Simulation summary

Task: estimate the r2SCAN+U result for SrLa₂GeO₆ in Cmcm, No. 63 (spin-restricted).
Answer: volume 15.9 Å³ per atom

Q: What does r2SCAN+rVV10 give for YNiTiS₅ in P4/nmm, No. 129?
A: The volume is 18.9 Å³ per atom.